With HSEsol, we obtain for a monoclinic TiHfMgO5(100) slab (C2/m) (10.0 Å film) a calculated band gap E_g of 4.17 eV.
Calculations on the (10-10) surface of MgS (P63mc) (6.9 Å film) with DFT-PBEsol (remark: doubtful: it includes the strain energy of another functional's geometry) yield a surface energy σ of 0.69 J/m².
With DFT-PBE, we obtain for monoclinic Al2Ga3PSbAs3 (Cm) an effective mass of electrons of 0.05 m_e.
Calculations on a neutral Nb-on-Ta antisite in hexagonal Nb2TaN3 (P-6m2) (24-atom cell, from the pure elements) with DFT-PBEsol yield a formation enthalpy of -0.04 eV.
Calculations on a neutral F interstitial defect in trigonal InGa2N3 (P-3m1) (24-atom cell, from the pure elements) with PBE+D4 (remark: doubtful: it includes the strain energy of another functional's geometry) yield a formation enthalpy of 2.25 eV.
Calculations on Fe substituting for Sc in rhombohedral BiScO3 (R3c) (1 in 6) with DFT-PBEsol (remark: doubtful: it includes the strain energy of another functional's geometry) yield an energy of substitution of 6.03 eV.
With TPSS, we obtain for the (110) surface of Pb2TeS (P4/mmm) (12.6 Å film) a VBM depth below vacuum of 4.56 eV.
Calculations on a sheet of W2MoS3Se3 (Cm) (1 layer) with DFT (LDA) (remark: doubtful) yield a VBM depth below vacuum of 5.33 eV.